Calculated properties

oxygen vacancy near the interface between Al2O3 and As-terminated GaAs(001), 2.5 Å into the amorphous Al2O3 from interface 1, the upper As-terminated (001) face of GaAs against Al2O3, total charge +1, reaction: H in the O vacancy → the vacancy + H on a nearby anion by r2SCAN + harmonic transition-state theory (remark: one path at one site in one model; the products have a lower arrangement; only H's modes are counted; no tunnelling; not checked against measurements) -> kinetic isotope effect on the reverse rate, hydrogen over deuterium (at 125 °C) 3.4, kinetic isotope effect on the reverse rate, hydrogen over deuterium (at 400 °C) 2.2